{"compound": "ZnTe", "space_group": "F-43m", "experiment": "a = 6.104 Å (zincblende, 298 K), density 5.6 g/cm³ (zincblende, 300 K)", "method": "DFT-PBE", "unit cell dimension a [angstrom]": 6.184, "density [g cm⁻³]": 5.420, "mean distance to the closest neighbouring atom [angstrom]": 2.678, "average bond length from Te to its 4 closest atoms [angstrom]": 2.678}
{"compound": "TaTiNb2C2", "space_group": "P3m1, no. 156", "system": "Ti-site W (site 1 of 2), W doping level: 25%", "method": "DFT-PBE", "unit cell dimension a [angstrom]": 3.112, "cell parameter along the c axis [angstrom]": 19.75, "average distance from the dopant site to its 3 nearest neighbors [angstrom]": 2.137, "relative change in volume per atom [%]": -0.276}
{"compound": "PtGeO3", "space_group": "Cc, no. 9", "method": "DFT-PBEsol", "unit cell dimension a [angstrom]": 4.373, "b [angstrom]": 11.74, "cell parameter along the c axis [angstrom]": 5.051, "density [g cm⁻³]": 8.929, "mean distance to the closest neighbouring atom [angstrom]": 1.919, "β (conventional cell) [deg]": 115.0}
{"compound": "Fe7Ru", "space_group": "P-6m2, no. 187", "system": "Fe-site Mo (site 3 of 3), 1 of 21 replaced", "method": "DFT (r2SCAN)", "remark": "doubtful", "unit cell dimension a [angstrom]": 4.984, "cell parameter along the c axis [angstrom]": 3.941, "average distance from the dopant site to its 12 nearest neighbors [angstrom]": 2.513, "relative change in volume per atom [%]": 2.129}
{"compound": "TaMoCN", "space_group": "P3m1, no. 156", "method": "DFT-PBE", "unit cell dimension a [angstrom]": 2.935, "cell parameter along the c axis [angstrom]": 5.786, "density [g cm⁻³]": 11.66, "mean distance to the closest neighbouring atom [angstrom]": 2.199, "minimum distance between any two atoms [angstrom]": 2.184}
{"compound": "ordered Mg0.5Zn0.5O", "space_group": "R-3m, no. 166", "system": "Zn-site Al, 1 of 8 replaced", "method": "DFT (r2SCAN)", "unit cell dimension a [angstrom]": 3.006, "cell parameter along the c axis [angstrom]": 29.41, "average distance from the dopant site to its 6 nearest neighbors [angstrom]": 1.968, "relative change in volume per atom [%]": 0.835}
{"compound": "Zn6S5Se", "space_group": "P3m1, no. 156", "system": "S-site P (site 1 of 5), P doping level: 6.67%", "method": "DFT-PBEsol", "unit cell dimension a [angstrom]": 3.808, "cell parameter along the c axis [angstrom]": 18.83, "average distance from the dopant site to its 4 nearest neighbors [angstrom]": 2.296, "relative change in volume per atom [%]": 0.060}
{"compound": "Ti2VCN2", "space_group": "P3m1, no. 156", "method": "DFT-PBEsol", "unit cell dimension a [angstrom]": 2.960, "cell parameter along the c axis [angstrom]": 7.231}